gas-phase reaction Mo(N(CH3)2)4 + SiH(NH2)3 → MoH(N(CH3)2)3 + Si(NH2)3(N(CH3)2), second reactant: a molecular model of a hydride on nitride; surface modeled: silicon nitride by ωB97X-D3(BJ) -> Mo–H internuclear separation for the new bond in the first-listed product 1.69 Å, Mayer's bond order for the new molybdenum-hydrogen bond in the first-listed product 0.92, Hirshfeld stockholder charge on the first product's molybdenum atom 0.62 e, length of the newly formed Si–N bond in the second product 1.72 Å, Mayer bond order of the second product's new silicon–nitrogen bond 1.11, Hirshfeld (stockholder) charge on the second product's Si atom 0.47 e
splitting of surface-bound SiH2I2 into surface-bound SiHI2 and H on the Ni/Si-terminated (111) face of NiSi already carrying 8.6 CO adsorbates per square nanometer, slab area 1.16 × 10⁻¹⁴ cm² per cell by optB88-vdW//rev-vdW-DF2 (remark: the same calculation in rev-vdW-DF2 missed its lab check on clean surfaces' barriers; the surface itself rearranges; it may split as it lands; the layer rearranges into a higher form than its reference, and a lower one may exist; the barrier may be too low, as DFT didn't follow the whole path) -> ETS − EIS, with the adsorbed reactant as initial state 2.04 eV
zinc blende polymorph of AlN with an anion-site P fraction of 8.33%, no external stress, supercell composition Al48P4N44 by r2SCAN (remark: the same calculation in HSE06 missed its lab check) -> calculated band-gap energy (counting any defect levels) 2.08 eV
4H-SiC(11-20) with 1.9 H per nm² adsorbed onto the initially bare surface, reaction 1/2 H2(g) → H(surface), periodic surface cell, 1.07 nm² in area by HSE06//r2SCAN+rVV10 (remark: r2SCAN+rVV10 missed its lab check on metals) -> coverage-averaged reaction energy, 0 → this coverage -1.27 eV